Calculated properties

At the r2SCAN level, the (0 1 0) surface plane of Ge₃Sn (P2₁/m, monoclinic) (6.2 Å film, hydrogen-capped) shows a CBM depth below vacuum of 3.15 eV.